Within r2SCAN, I6Li3MnO18 (P-1, no. 2) is found to have a bulk modulus of 32 GPa.
BaCuO5Pr2 (P4/mbm, no. 127) was studied in r2SCAN+rVV10 (remark: 4f levels left out), where its computed band gap equals 1.56 eV.
AlGe3Rh4 (R3, no. 146) was studied in r2SCAN, where its computed band gap equals 0.00 eV.
TiSn4O10 (P-1) was studied in an optimally tuned hybrid with spin-orbit coupling, where its computed band gap equals 4.25 eV.
Within HSE06, kesterite copper magnesium tin selenide is found to have a net spin moment of 0.00 μB per atom.
An interstitial carbon atom (C_i) in Al6Fe (Cmcm, no. 63) was studied in r2SCAN, where its binding energy E_b of one inserted C atom equals -1.52 eV, its relaxation volume Ω_rel of an interstitial carbon atom equals 7.6 Å³ and its C-induced change in net cell magnetic moment (one atom added) equals 0.00 μ_B.
dicalcium aluminate (Ima2, no. 46) was studied in r2SCAN+rVV10, where its theoretical density equals 3.53 g cm⁻³, its signed distance to the hull of all other phases (positive above) equals -3 meV/atom and its cohesive energy per atom equals 6.27 eV per atom. As measured, it has a density of 3480 kg/m³ (orthorhombic, prepared at 2500 MPa, X-ray density).
CdHg3Se4 (Pmn21, no. 31) was studied in r2SCANh, where its net spin moment equals 0.00 μB per atom.
Within HSE06, CsDyZnTe3 (Cmcm) (remark: 4f levels left out) is found to have a computed band gap of 2.06 eV. Experiment gives it a band gap of 2.12 eV (approximate value).
The (001) surface of Ti3Si (P42/n) was studied in r2SCAN, where its surface energy equals 2.10 J/m2.
orthorhombic neodymium chromite was studied in r2SCAN+U+rVV10, where its shear modulus equals 101 GPa and its elastic modulus equals 259 GPa.
Within r2SCAN, the InNb12Sn3 (114) surface (Pmmm, no. 47) is found to have a WF of 3.99 eV.